DFT results

| Formula | Symmetry | Case | Method | Result |
|---|---|---|---|---|
| cubic Ni6In2N | Fm-3m | Ge_In, 1 out of 8 | DFT (r2SCAN) | unit cell dimension a 7.503 Å; average of the 12 shortest interatomic distances from the doping site 2.576 Å; change in cell volume per atom -1.129 % |
| monoclinic Hf2Ta2Se7Te | Pm | Cl_Se (site 5 of 7), 1 out of 14 | r²SCAN+D3(BJ) | unit cell dimension a 6.274 Å; unit cell dimension b 3.626 Å; unit-cell parameter c 12.72 Å; average of the 3 shortest interatomic distances from the doping site 2.617 Å; change in cell volume per atom -0.666 % |